DFT results

Formula, Space group, System, Method, Remark, Result
Na2La2Sn3O10, I4/mmm, -, DFT (LDA), doubtful, hole effective mass (harmonic mean over directions) 2.248 m₀
monoclinic lithium zirconate, -, "ε_biax = +1% in the (001) plane, all other strains zero", DFT-PBE, doubtful, hole effective mass (harmonic mean over directions) 1.513 m₀
trigonal C3Si2Sn, P3m1, -, DFT-PBEsol, -, hole effective mass (harmonic mean over directions) 0.482 m₀
orthorhombic MgO8P2Si, Amm2, -, DFT-r2SCAN, -, hole effective mass (harmonic mean over directions) 2.406 m₀
tetragonal O6PbSr2Ti, P4mm, -, DFT-PBEsol, -, hole effective mass (harmonic mean over directions) 1.433 m₀; ΔE relative to P4/mmm -20.30 meV/atom
orthorhombic Al2BGaN4, Pmm2, -, rev-vdW-DF2, -, hole effective mass (harmonic mean over directions) 2.165 m₀
tetragonal Ag2CaO2, I41/amd, -, DFT-PBEsol, -, hole effective mass (harmonic mean over directions) 0.429 m₀
monoclinic Li2S4SbSc, C2/m, -, DFT-PBEsol, -, hole effective mass (harmonic mean over directions) 0.576 m₀
rhombohedral MgSe2Sr, R-3m, -, DFT-PBEsol, -, hole effective mass (harmonic mean over directions) 0.340 m₀; polycrystalline shear modulus in the Voigt-Reuss-Hill approximation 30.32 GPa; isotropic Young's modulus in the Voigt–Reuss–Hill (VRH) scheme 76.63 GPa; stiffness matrix element C11 89.89 GPa; stiffness matrix element C12 35.31 GPa
monoclinic AlCu2InO4, C2/m, under biaxial strain of -0.5% in the (001) plane, AM05, doubtful, hole effective mass (harmonic mean over directions) 3.175 m₀
TaNb2VO10, Pm, -, GLLB-SC, -, hole effective mass (harmonic mean over directions) 2.816 m₀
tetragonal CaO7Sr2Ti2, I4mm, applied [001]–[110] shear of +1.5%, DFT-PBE, "doubtful: the cells may differ in a second way, such as a distortion that only some of them made, so their differences needn't come from the stated change", hole effective mass (harmonic mean over directions) 1.367 m₀; E_strained − E_unstrained -0.188 meV/atom; shear stress 0.758 GPa
orthorhombic Al4HfO10Ti, Amm2, under biaxial strain of +1.2% in the (001) plane, LAK, -, hole effective mass (harmonic mean over directions) 1.128 m₀
trigonal AlGaN2, P3m1, under biaxial strain of +1% in the (0001) plane, PBE+D3(BJ), -, hole effective mass (harmonic mean over directions) 0.558 m₀
trigonal AlAs3Ga2, P3m1, under biaxial strain of +1.2% in the (0001) plane, PBEsol+D3(BJ), -, hole effective mass (harmonic mean over directions) 0.140 m₀
orthorhombic Ag5Cl3I2, Immm, under biaxial strain of +2% in the (001) plane, DFT-PBEsol, doubtful, hole effective mass (harmonic mean over directions) 0.578 m₀